wurtzite AlN with Zn on 8.33% of the cation sites and Hf on 8.33% of the cation sites, (0001) film at 0% biaxial strain, one quasi-random Al40Zn4Hf4N48 cell, uniform polarization reversal through the layered hexagonal structure
functional: PBEsol
remark: the same calculation in r2SCAN+rVV10 missed its lab check; real films switch at far lower fields
intrinsic coercive field for forward switching, from the steepest slope of the energy path: 28.2 MV/cm
intrinsic coercive field from the maximum slope of the switching path, backward: 28.3 MV/cm

HfO2:Sc (Pca2₁, 12.5% cation-site substitution, 3.12% of O sites vacant for charge balance), (111) thin film, in-plane biaxial strain +2%, one Hf28Sc4O62 quasirandom supercell, homogeneous ferroelectric switching along the polar/spacer layer-exchange path
functional: r²SCAN+rVV10
remark: this method missed its lab check; real films switch at far lower fields
intrinsic coercive field for forward switching, from the steepest slope of the energy path: 8.5 MV/cm
intrinsic coercive field from the maximum slope of the switching path, backward: 9.3 MV/cm

Pca2₁ Hf0.25Zr0.75O2 with 6.25% Ti on the cation sites, stress-free, one Zr23Hf7Ti2O64 SQS, homogeneous ferroelectric reversal, oxygen shifting across the cation planes via the Pbcm phase
functional: r²SCAN+rVV10
remark: this method missed its lab check; real films switch at far lower fields
intrinsic coercive field for forward switching, from the steepest slope of the energy path: 13.5 MV/cm
intrinsic coercive field from the maximum slope of the switching path, backward: 13.5 MV/cm

polar orthorhombic (Pca21) Hf0.5Zr0.5O2 with La on 12.5% of the cation sites and Mo on 6.25% of the cation sites, stress-free, one quasi-random Hf13Zr13La4Mo2O64 cell, uniform polarization reversal with oxygen crossing the cation planes, through Pbcm
functional: r²SCAN+rVV10
remark: this method missed its lab check; real films switch at far lower fields
intrinsic coercive field for forward switching, from the steepest slope of the energy path: 15.7 MV/cm
intrinsic coercive field from the maximum slope of the switching path, backward: 21.0 MV/cm